First-principles data

Li2BaPa2O7 in I4/mmm by r²SCAN → electrons per atom (filled shells, Ba 5p) 5.9, band centre from the valence band top (filled shells, Ba 5p) -11.15 eV, electrons per atom (filled shells, Pa 6d) 1.7, band centre from the valence band top (filled shells, Pa 6d) -3.05 eV, electrons per atom (filled shells, Pa 5f) 1.5, band centre from the valence band top (filled shells, Pa 5f) -1.77 eV
Rb2CoCrSe4 in Fddd by r2SCAN+rVV10 → electrons per atom (filled shells, Se 4p) 4.7, band centre from the valence band top (filled shells, Se 4p) -2.91 eV
TiSi2O6 in Pbca by r²SCAN → electrons per atom (filled shells, Ti 3d) 1.9, band centre from the valence band top (filled shells, Ti 3d) -3.15 eV, electrons per atom (filled shells, Si 3p) 0.9, band centre from the valence band top (filled shells, Si 3p) -4.30 eV, electrons per atom (filled shells, O 2p) 5.1, band centre from the valence band top (filled shells, O 2p) -2.50 eV
Ni4PtGa in Imma by r²SCAN → electrons per atom (filled shells, Ni 3d) 8.8, band centre from the Fermi level (filled shells, Ni 3d) -2.00 eV, electrons per atom (filled shells, Pt 5d) 9.0, band centre from the Fermi level (filled shells, Pt 5d) -3.97 eV, electrons per atom (filled shells, Ga 4s) 1.2, band centre from the Fermi level (filled shells, Ga 4s) -7.51 eV
C8H5CuN7O2 in P-1 by r2SCAN+rVV10 → electrons per atom (filled shells, N 2p) 3.0, band centre from the valence band top (filled shells, N 2p) -5.01 eV, electrons per atom (filled shells, H 1s) 0.7, band centre from the valence band top (filled shells, H 1s) -6.65 eV
Pd2RhSi in Fmmm by r²SCAN → electrons per atom (filled shells, Pd 4d) 9.2, band centre from the Fermi level (filled shells, Pd 4d) -3.39 eV, electrons per atom (filled shells, Rh 4d) 8.4, band centre from the Fermi level (filled shells, Rh 4d) -2.71 eV, electrons per atom (filled shells, Si 3p) 2.6, band centre from the Fermi level (filled shells, Si 3p) -4.69 eV
Ti6RhAu in Pm-3 by r²SCAN → electrons per atom (filled shells, Ti 3d) 2.9, band centre from the Fermi level (filled shells, Ti 3d) -1.33 eV, electrons per atom (filled shells, Rh 4d) 8.3, band centre from the Fermi level (filled shells, Rh 4d) -2.94 eV, electrons per atom (filled shells, Au 5d) 9.4, band centre from the Fermi level (filled shells, Au 5d) -5.71 eV
Ca2MgSi2 in C2/m by r²SCAN → electrons per atom (filled shells, Si 3p) 4.0, band centre from the Fermi level (filled shells, Si 3p) -2.43 eV